Calculated properties

Within r²SCAN, an In atom (bonded to 5 O; to 6 O without the defect; 3.83 Å from the defect) at interstitial H (charge -1; as H on metal; nearest metals Ga at 1.6 Å, In at 1.9 Å, Ga at 2.7 Å, Zn at 3.1 Å and Ga at 3.2 Å) in non-crystalline In–Ga–Zn oxide with [In]:[Ga]:[Zn] = 2:2:1 (remark: such values missed their lab check, which had only other elements; a learned potential made the glass; usually not the lowest form at this charge) is found to have a quadrupole coupling C_Q of ¹¹⁵In of -123 MHz and a field-gradient asymmetry η of 0.47.
Within harmonic transition-state theory on rev-vdW-DF2, the reaction Co(Cp)* → Co(cyclo[CCHCHCHCH])* + H* on Co/Si-terminated CoSi(100) precovered with 13.7 Si per nm² (supercell area of 1.17 nm²) (remark: this method missed its lab check on clean surfaces' barriers; the surface itself rearranges) is found to have a log10 of the backward rate constant in s⁻¹ (300 °C, per site at unit coverages) of -4.2.
Within rev-vdW-DF2//r2SCAN+rVV10, SiH3(NiPr2) adsorbed on hydroxylated monoclinic HfO2(-111), with 2.3 terminal OH and 2.3 bridging OH per nm² (coverage 0.76 per nm², intact) (remark: not checked against measurements) is found to have an adsorption energy (negative if bound) of -0.75 eV.
The band of the Si-C stretch of CH3 bonded to Si (mixed with the wag of SiH2 bonded to C and Ge; one mode per cell) at the reacting site after the step SiH3CH3(g) → SiH2CH3* + H* (at neighbouring atoms of two dimers in one row (bare Ge and bare Ge)) on clean Si(001)-(2×1) surface (2.4 nm² surface cell) was studied in PBEsol (remark: the product may have lower forms), where its harmonic wavenumber equals 693 cm-1.
Within r2SCAN+rVV10, a Si atom (in SiH; bonded to H, and to 3 Mo of the surface) of reacted SiH2Cl2 (split into SiH2 (on Mo) and 2 × Cl (on Mo)) on clean Mo(110) surface (coverage 0.89 × 10¹⁴ cm⁻²) (remark: other products may be lower) is found to have a bond length Si-H of 1.49 Å, a shortest bond length Si-Mo (to the surface) of 2.47 Å, a longest bond length Si-Mo (to the surface) of 2.53 Å and a height above the adsorbate-free surface's top heavy atom of 1.8 Å.
oxygen vacancy near the a-HfO2/a-In3GaZn2O8 interface (d_int = 0.5 Å (in a-In3GaZn2O8, from interface #2)) was studied in HISS (remark: one site in one model; one charge is only metastable; the defect moves or rebonds away from this site; a lower structure may be missing; the same calculation in HSE06 missed its lab check), where its transition level above valence band of amorphous In3GaZn2O8 (+2/+1) equals 4.46 eV.
Sn single atom on free-standing 1L h-BN with a four-atom vacancy cluster (one N plus three neighbours) terminated by 6 H, one per rim atom (relaxed adsorbed position, 74 atoms per periodic cell of the sheet) was studied in r2SCAN+rVV10, where its highest filled level relative to the vacuum (on the atom's side) equals -4.15 eV and its lowest empty level relative to the vacuum (on the atom's side) equals -2.35 eV.
Within optB88-vdW//r2SCAN+rVV10, the reaction C5HF6O2* + H2O → Hhfac + OH* at a full inhibitor layer of hexafluoroacetylacetone (enol) (bound by Hhfac → C5HO2F6* + ½ H2; 2.0 per nm²) on clean W(110) surface (surface cell area 1.48 nm²) (remark: r2SCAN+rVV10 missed its lab check on layers' densities and losses) is found to have an activation barrier (from the adsorbed state) of 0.64 eV, a transition-state energy (relative to the separated reactants) of -0.39 eV, a reaction energy (from the separated reactants to the adsorbed products) of -0.57 eV, a reaction energy (from the separated reactants to the separated products) of 2.67 eV and a desorption energy of the gaseous product of 3.24 eV.
Within harmonic transition-state theory on RPBE//rev-vdW-DF2, the elementary step CH2CC* → CHCC* + H* at the Al/Ni-terminated (110) surface of NiAl is found to have a log10 of the forward rate constant in s⁻¹ (200 °C) of -0.1, a log10 of the forward rate constant in s⁻¹ (300 °C) of 2.2, a log10 of the forward rate constant in s⁻¹ (400 °C) of 3.9 and a log10 of the backward rate constant in s⁻¹ (300 °C, per site at unit coverages) of 5.8.
the splitting of surface-bound SiH into hydrogen and silicon adatoms on the (111) face of rhodium already carrying 7.9 CO per square nanometer (supercell area of 1.01 nm²) was studied in RPBE//rev-vdW-DF2 (remark: the barrier may be too high, as the path starts above the reactants' lowest state; the clean surface's value is doubtful), where its energy of the transition state less that on the clean surface, both relative to the gas equals 0.71 eV.
Within scalar-relativistic PBE0, the isolated neutral Nb–Rh diatomic system (ΔE = E_pair − ΣE_atom, lowest electronic state identified) (remark: not checked against measurements) is found to have an interaction energy (0.7 Å apart) of 897.0 eV, an interaction energy (0.8 Å apart) of 527.4 eV, an interaction energy (0.9 Å apart) of 307.7 eV, an interaction energy (1 Å apart) of 181.7 eV, an interaction energy (1.1 Å apart) of 108.5 eV and an interaction energy (1.2 Å apart) of 64.16 eV.
A phosphorus substitutional on aluminum (P_Al) in YAl3N4 in Cm (atomically ordered alloy, substitution at the 2a Wyckoff site, 4 neighbouring N atoms, average site–N distance 1.96 Å) was studied in r²SCAN, where its distance from the P atom to its nearest neighbour, N (charge -3) equals 1.78 Å and its displacement of the P atom from the lattice site (charge -3) equals 0.81 Å.